{"compound": "sapphire (aluminium oxide)", "system": "H–Mg defect pair (H_i–Mg_Al), charge +1, spin 1/2, about C1 symmetry, nucleus: Al with 6 O at 1.85 to 1.95 Å, 1.92 Å from the atom with the most spin", "method": "hybrid DFT (HSE06)", "remark": "this charge is never the stable one; the isotropic part lacks core polarization", "isotropic ²⁷Al hyperfine coupling a [MHz]": -16.6, "axial ²⁷Al hyperfine coupling b (A∥ = a + 2b) [MHz]": 1.05}
{"compound": "wurtzite aluminium nitride", "system": "P substitutional on Al (P_Al), charge -3, spin 1/2, about C1 symmetry, nucleus: Al with 4 N at 1.85 to 1.90 Å, 4.67 Å from the atom with the most spin", "method": "hybrid DFT (HSE06)", "remark": "this charge is never the stable one; the isotropic part lacks core polarization", "isotropic ²⁷Al hyperfine coupling a [MHz]": 12.1, "axial ²⁷Al hyperfine coupling b (A∥ = a + 2b) [MHz]": 1.14}